First-principles data

Calculations on a surface Rh atom (bonded to 9 Rh, and to W of the adsorbate; 0.1 Å above the adsorbate-free surface's top heavy atom) beside reacted WOCl4 (split into Cl2OW (on Rh) and 2 × Cl (on Rh)) on bare Rh(111) surface (coverage 1.01 per nm²) with PBEsol ΔSCF on r²SCAN+rVV10 geometries (remark: its lab check passed, but had no case like this; other products may be lower) yield a Rh 3d5/2 binding energy (referenced to the Fermi level, calibrated to one measured line) of 307.38 eV and a Rh 3d5/2 BE shift from the substrate signal of 0.16 eV.